Ag4Au2Sn3 (No. 12) was studied in DFT (r2SCAN), where its unscreened plasma energy of free electrons equals 5.74 eV, its least unscreened plasma energy over polarisations equals 5.28 eV, its lowest plasmon equals 10.37 eV, its plasmonic quality −ε1/ε2 at 633 nm equals 0.55, its sunlight absorbed by an opaque piece equals 30 % and its daylight through a 10 nm film equals 22 %.

Within DFT (r2SCAN), La2Pt4Zn5 (No. 69) is found to have a unscreened plasma energy of free electrons of 3.32 eV, a least unscreened plasma energy over polarisations of 3.12 eV, a lowest plasmon of 10.66 eV, a plasmonic quality −ε1/ε2 at 633 nm of 0.36, a sunlight absorbed by an opaque piece of 41 % and a daylight through a 10 nm film of 34 %.

Within DFT (r2SCAN), Sc2Ir4GaAl (No. 123) is found to have a unscreened plasma energy of free electrons of 1.99 eV, a sunlight absorbed by an opaque piece of 45 %, a daylight through a 10 nm film of 21 % and a mean interband ε2 from 800 to 2500 nm of 34.

ScZn2Al (No. 40) was studied in DFT (r2SCAN), where its unscreened plasma energy of free electrons equals 4.76 eV, its least unscreened plasma energy over polarisations equals 4.50 eV, its lowest plasmon equals 14.22 eV, its plasmonic quality −ε1/ε2 at 633 nm equals 0.27, its sunlight absorbed by an opaque piece equals 38 % and its daylight through a 10 nm film equals 23 %.

Sc8Ru2In (No. 44) was studied in DFT (r2SCAN), where its unscreened plasma energy of free electrons equals 1.74 eV, its least unscreened plasma energy over polarisations equals 1.19 eV, its lowest plasmon equals 12.99 eV, its sunlight absorbed by an opaque piece equals 48 %, its daylight through a 10 nm film equals 22 % and its width of hyperbolic range equals 0.00 eV.

Within DFT (r2SCAN), LaAuIn4 (No. 63) is found to have a unscreened plasma energy of free electrons of 4.25 eV, a least unscreened plasma energy over polarisations of 3.80 eV, a lowest plasmon of 11.24 eV, a plasmonic quality −ε1/ε2 at 633 nm of 0.35, a sunlight absorbed by an opaque piece of 32 % and a daylight through a 10 nm film of 19 %.

AgAu2 (No. 71) was studied in DFT (r2SCAN), where its unscreened plasma energy of free electrons equals 8.39 eV, its plasmonic quality −ε1/ε2 at 633 nm equals 5.7, its sunlight absorbed by an opaque piece equals 19 %, its daylight through a 10 nm film equals 64 % and its mean interband ε2 from 800 to 2500 nm equals 15.

Within DFT (r2SCAN), NaAu2Ga4 (No. 62) is found to have a unscreened plasma energy of free electrons of 4.22 eV, a least unscreened plasma energy over polarisations of 3.40 eV, a lowest plasmon of 13.27 eV, a plasmonic quality −ε1/ε2 at 633 nm of 0.55, a sunlight absorbed by an opaque piece of 30 % and a daylight through a 10 nm film of 21 %.